Computed values

second intermediate in the aqueous cleavage of the Si-O bond of Si(OH)F2-OSi(OH)3 (a cluster model of SiO2) by acid hydrolysis with H3O⁺, 3 further explicit waters, etchant at 1 mol/L, associative path; at this point: adduct
functional: ωB97M-V/SMD//B3LYP-D4
Si-O Wiberg bond order (bond to the leaving group): 0.43
intrinsic atomic orbital charge on the central Si: 2.01 e
intrinsic atomic orbital charge on the leaving O: -0.88 e

the intermediate in the aqueous cleavage of the Si-O bond of Si(CH(CH3)2)(OH)2-OSiH3 (a cluster model of a low-k film or a silane's monolayer) by water (helped by H3PO4), 3 further explicit waters, etchant at 1 mol/L, associative path; at this point: adduct
functional: ωB97M-V/SMD//B3LYP-D4
Si-O Wiberg bond order (bond to the leaving group): 0.40
intrinsic atomic orbital charge on the central Si: 1.76 e
intrinsic atomic orbital charge on the leaving O: -0.84 e

TS2 (Si–O bond cleavage, SiO2 model cluster Si(OSiH3)2(OCH3)-OSiH3, aqueous F⁻ etchant), 3 further explicit waters, etchant at 1 mol/L, associative path; at this point: Si-O breaks
functional: ωB97M-V/SMD//B3LYP-D4
Si-O Wiberg bond order (bond to the leaving group): 0.16
intrinsic atomic orbital charge on the central Si: 1.95 e
intrinsic atomic orbital charge on the leaving O: -1.03 e

third transition state in the aqueous cleavage of the Si-O bond of Si(OH)3-OAs(OH)2 (a cluster model of arsenic-doped oxide) by water (helped by H3PO4), 3 further explicit waters, etchant at 1 mol/L, associative path; at this point: Si-O breaks and 2 H transfers
functional: ωB97M-V/SMD//B3LYP-D4
Si-O Wiberg bond order (bond to the leaving group): 0.25
intrinsic atomic orbital charge on the central Si: 1.90 e
intrinsic atomic orbital charge on the leaving O: -0.79 e

Si(OH)F2-OSiH3 (solvent: water), bond at the dash intact, prior to any attack
functional: ωB97M-V/SMD//B3LYP-D4
Si-O Wiberg bond order (bond to the leaving group): 0.78
intrinsic atomic orbital charge on the central Si: 2.09 e
intrinsic atomic orbital charge on the leaving O: -1.02 e
HOMO energy: -11.554 eV
LUMO energy (may be a diffuse state): 0.622 eV

third transition state in the aqueous cleavage of the Si-O bond of Si(OSiH3)(OH)2-OSiH3 (a cluster model of SiO2) by HF with acetic acid, 3 further explicit waters, etchant at 1 mol/L, its parts already together, associative path; at this point: Si-O breaks
functional: ωB97M-V/SMD//B3LYP-D4
Si-O Wiberg bond order (bond to the leaving group): 0.20
intrinsic atomic orbital charge on the central Si: 1.95 e
intrinsic atomic orbital charge on the leaving O: -0.87 e

the third transition state in the aqueous cleavage of the Si-O bond of Si(OH)3-OSiH3 (a cluster model of SiO2) by water (helped by acetic acid), 3 further explicit waters, etchant at 1 mol/L, associative path; at this point: H transfer
functional: ωB97M-V/SMD//B3LYP-D4
Si-O Wiberg bond order (bond to the leaving group): 0.43
intrinsic atomic orbital charge on the central Si: 1.87 e
intrinsic atomic orbital charge on the leaving O: -0.90 e

the second intermediate in the aqueous cleavage of the Si-O bond of Si(OH)3-OH by HF with HCl, 3 further explicit waters, etchant at 1 mol/L, its parts already together, associative path; at this point: adduct
functional: ωB97M-V/SMD//B3LYP-D4
Si-O Wiberg bond order (bond to the leaving group): 0.72
intrinsic atomic orbital charge on the central Si: 1.94 e
intrinsic atomic orbital charge on the leaving O: -0.92 e
Si-F Wiberg bond order (new bond): 0.52

the first transition state in the aqueous cleavage of the Si-O bond of Si(OH)3-OSiH3 (a cluster model of SiO2) by OH⁻, 4 further explicit waters, etchant at 1 mol/L, associative path; at this point: Si-O forms and H transfer
functional: ωB97M-V/SMD//B3LYP-D4
Si-O Wiberg bond order (bond to the leaving group): 0.65
intrinsic atomic orbital charge on the central Si: 1.89 e
intrinsic atomic orbital charge on the leaving O: -1.03 e
Si-O Wiberg bond order (forming bond): 0.22

third transition state in the aqueous cleavage of the Si-O bond of Si(OSiH3)2F-OSiH3 (a cluster model of SiO2) by water (helped by NH4⁺), 3 further explicit waters, etchant at 1 mol/L, associative path; at this point: H transfer
functional: ωB97M-V/SMD//B3LYP-D4
Si-O Wiberg bond order (bond to the leaving group): 0.44
intrinsic atomic orbital charge on the central Si: 1.90 e
intrinsic atomic orbital charge on the leaving O: -0.92 e

the third transition state in the aqueous cleavage of the Si-O bond of SiF2-O in the ring SiF2O(SiH2O)4 (a cluster model of SiO2) by F⁻, 3 further explicit waters, etchant at 1 mol/L, associative path; at this point: 3 H transfers
functional: ωB97M-V/SMD//B3LYP-D4
Si-O Wiberg bond order (bond to the leaving group): 0.47
intrinsic atomic orbital charge on the central Si: 1.92 e
intrinsic atomic orbital charge on the leaving O: -0.97 e

intermediate (INT) along the aqueous-phase pathway for Si–O bond breaking by the OH⁻ anion in the Si(OH)2F-OSiH3 cluster model of SiO2, 2 further explicit waters, etchant at 1 mol/L, associative path; at this point: adduct
functional: ωB97M-V/SMD//B3LYP-D4
Si-O Wiberg bond order (bond to the leaving group): 0.53
intrinsic atomic orbital charge on the central Si: 1.90 e
intrinsic atomic orbital charge on the leaving O: -1.02 e

the intermediate in the aqueous cleavage of the Si-O bond of Si(OH)3-OAl(OH)3⁻ (a cluster model of a silicate of Al) by F⁻, 3 further explicit waters, etchant at 1 mol/L, associative path; at this point: adduct
functional: ωB97M-V/SMD//B3LYP-D4
remark: continuum solvation is poor at so high a charge
Si-O Wiberg bond order (bond to the leaving group): 0.75
intrinsic atomic orbital charge on the central Si: 1.88 e
intrinsic atomic orbital charge on the leaving O: -1.08 e
Si-F Wiberg bond order (new bond): 0.36

first intermediate in the aqueous cleavage of the Si-O bond of SiF3-OSO2OH (a cluster model of SiO2 in sulfuric acid) by F⁻, 3 further explicit waters, etchant at 1 mol/L, associative path; at this point: adduct
functional: ωB97M-V/SMD//B3LYP-D4
Si-O Wiberg bond order (bond to the leaving group): 0.63
intrinsic atomic orbital charge on the central Si: 2.05 e
intrinsic atomic orbital charge on the leaving O: -0.96 e

third transition state in the aqueous cleavage of the Si-O bond of Si(OCH2CH3)3-OCH2CH3 by water, 3 further explicit waters, in pure water, associative path; at this point: Si-O breaks and 2 H transfers
functional: ωB97M-V/SMD//B3LYP-D4
Si-O Wiberg bond order (bond to the leaving group): 0.49
intrinsic atomic orbital charge on the central Si: 1.82 e
intrinsic atomic orbital charge on the leaving O: -0.70 e

third transition state in the aqueous cleavage of the Si-O bond of Si(OSiH3)(CH3)2-OSiH3 (a cluster model of a low-k organosilicate) by water, 3 further explicit waters, in pure water, associative path; at this point: Si-O breaks and 2 H transfers
functional: ωB97M-V/SMD//B3LYP-D4
Si-O Wiberg bond order (bond to the leaving group): 0.43
intrinsic atomic orbital charge on the central Si: 1.66 e
intrinsic atomic orbital charge on the leaving O: -1.00 e